Computed values

B2GP-PLYP-D3(BJ)//ωB97X-D3(BJ) run on dissociative electron attachment to gas-phase Al(CF₃)₃ forming CF₃⁻ and Al(CF₃)₂ (remark: not checked against measurements) finished: 0 K thermochemical limit for the reaction = 1.46 eV
ωB97X-D3(BJ) run on gaseous YCl3(PH3)⁻, doublet, anion of: trichloro(phosphine)yttrium finished: largest angle subtended at Y by Cl and P = 154 deg
rev-vdW-DF2 run on incoming H atom adsorbed on Ir(111) with 7.8 F per nm² already on the surface, slab cell with a surface area of 1.03 nm² (remark: this method missed its lab check on clean surfaces) finished: E_f [reference species: H₂(g)] = -0.46 eV, weakening of adsorption relative to the clean surface (positive if weaker) = 0.04 eV
RPBE//rev-vdW-DF2 run on reaction Ru(dmbd)(CO)3* → Ru(CH3C(CH)C(CH2)CH3)(CO)3* + H* on Ru/Si-terminated CsCl-type RuSi(110) precovered with 1.2 dmbd per nm², 1.7 nm² cell, dmbd: 2,3-dimethylbutadiene finished: transition-state energy relative to the gas-phase reactant = 2.09 eV, E_TS(covered) − E_TS(clean), both relative to the gas phase = 0.21 eV
ωB97M-V//ωB97X-D3(BJ) run on gaseous CH3NC(CH3)CHC(CH3)NCH2 (remark: not checked against measurements) finished: adiabatic electron affinity EA_ad = 0.43 eV
HSE06 run on InGaZnO₄ (IGZO) (P2/m), gallium vacancy, Ga and Zn ordered in rows, charge -2, spin 1/2, about Cs symmetry, nucleus: O with 3 In at 2.09 to 2.10 Å, 3.22 Å from the atom with the most spin (remark: this charge is never the stable one; a lower, rearranged state exists; the state is in doubt) finished: isotropic part of the ¹⁷O hyperfine tensor = -4.92 MHz, A_dip(¹⁷O) (A∥ = A_iso + 2A_dip) = -3.51 MHz, ¹⁷O C_Q = 3.42 MHz, asymmetry parameter of the electric-field-gradient (EFG) tensor = 0.18, net spin within the atom's Voronoi cell = 0.019 electrons, s contribution to the site's PAW-sphere spin magnetisation = 0.001 electrons
optB88-vdW//rev-vdW-DF2 run on COOH adsorbate on the Ni/Si-terminated NiSi(111) facet (remark: the same calculation in rev-vdW-DF2 missed its lab check) finished: formation energy relative to H₂O(g), CH₄(g) and H₂(g) = 0.96 eV
transition-state theory on optB88-vdW//r²SCAN+rVV10 run on clean W(110) surface, reaction [C5H7O2]* + Hf(NEtMe)4 → NEtMe* + [C5H7O2]Hf(NEtMe)3* (Hf(NEtMe)4 = tetrakis(ethylmethylamido)hafnium) at a full inhibitor layer of acetylacetone (enol) (bound by Hacac → C5H7O2* + ½ H2; 2.7 per nm²), 1.48 nm² supercell, gas pressure 10 Pa (remark: not checked against measurements; from a constrained structure, not a true saddle; the final products' energy is unknown; with estimated vibrations) finished: log10 of the net turnover frequency in s⁻¹ at 150 °C, neglecting competing reactions = -54.3, log10 of the net turnover frequency in s⁻¹ at 250 °C, neglecting competing reactions = -45.3, log10 of the net turnover frequency in s⁻¹ at 350 °C, neglecting competing reactions = -39.2
transition-state theory on rev-vdW-DF2//r²SCAN+rVV10 run on amorphous Si₃N₄ surface with 4.3 NH₂ nm⁻² and 4.3 NH nm⁻², reaction Ru(chd)(CO)3 → Ru(chd)(CO)2* + CO (Ru(chd)(CO)3 = tricarbonyl(1,3-cyclohexadiene)ruthenium) at a full inhibitor layer of acetylacetone (enol) (bound by Hacac + NH2* → C5H7O2* + NH3; 3.4 per nm²), less one molecule per cell,, 1.16 nm² supercell, gas pressure 10 Pa (remark: not checked against measurements; a lower path may exist; from a constrained structure, not a true saddle; its edge-sharing tetrahedra may be unusually reactive; one patch of a glass that a learned potential made; the slab has a lower form; with estimated vibrations) finished: log10 of the net turnover frequency in s⁻¹ at 150 °C, neglecting competing reactions = -22.7, log10 of the net turnover frequency in s⁻¹ at 250 °C, neglecting competing reactions = -18.5, log10 of the net turnover frequency in s⁻¹ at 350 °C, neglecting competing reactions = -15.7
ωB97M-V//ωB97X-D3(BJ) run on gaseous AlMe2(OtBu), name: (tert-butoxo)dimethylaluminium (remark: not checked against measurements; the ion is at best metastable) finished: adiabatic electron affinity EA_ad = -0.22 eV, E(neutral) − E(anion) at the anion's equilibrium geometry = 0.59 eV
r²SCAN-D4//ωB97X-D3(BJ) run on the gas-phase dissociative electron attachment e⁻ + CH2FCN → CH2CN⁻ + F, parent molecule: fluoroacetonitrile (remark: not checked against measurements) finished: 0 K thermochemical limit for the reaction = 2.55 eV
r2SCAN run on tetragonal (P42/nmc) Hf₀.₅Zr₀.₅O₂ co-doped with 12.5 at.% Lu and 12.5 at.% Ta (cation basis), 0 GPa, Hf₁₂Zr₁₂Lu₄Ta₄O₆₄ quasirandom supercell, single configuration (remark: the same calculation in r2SCAN+rVV10 missed its lab check) finished: energy relative to the polar orthorhombic Pca2_1 phase = 20.6 meV per formula unit
LAK on r²SCAN geometries run on amorphous 5:1:3 indium-gallium-zinc oxide, O atom (bonded to 2 In and 1 Zn; to 3 In and 1 Zn without the defect; 2.76 Å from the defect) at an O vacancy (charge +2; the missing O was bonded to 3 In; nearest metals In at 2.3 Å, In at 2.6 Å, In at 2.6 Å, Zn at 2.9 Å and In at 2.9 Å) (remark: such values missed their lab check; a learned potential made the glass) finished: NQCC C_Q for ¹⁷O = 3.80 MHz
HSE06 run on monoclinic HfO2 (P21/c), Sr on Hf's site next to interstitial H, net spin 1 μB at charge +2 and 0 μB at charge +1, in a metastable form at charge +1 (remark: the host itself traps this carrier about as well) finished: (2+/+) thermodynamic transition level above the valence band edge = 0.38 eV, (2+/+) thermodynamic transition level below the conduction band edge = 5.34 eV
CCSD(T)//ωB97X-D3(BJ) run on the gas-phase dissociative ionization e⁻ + GeMe(NH2) → GeMe⁺ + NH2 + 2 e⁻ (remark: not checked against measurements) finished: 0 K thermochemical limit for the reaction = 10.81 eV
HSE06 on r²SCAN geometries run on ZnO (hexagonal, P63mc) with 2.78% F occupancy on the O site (1.2×10²¹ cm⁻³), neutral dopants in a periodic supercell, undoped r2SCAN lattice parameters, without SOC (remark: not checked against measurements) finished: Fermi velocity relative to that of the undoped band, corrected for supercell zone folding = 1.01, retained spectral weight (unfolded band, Fermi surface) = 99 %, F band character at E_F = 0.9 %, site-projected band weight at the Fermi surface (replaced atom, before doping) = 1.5 %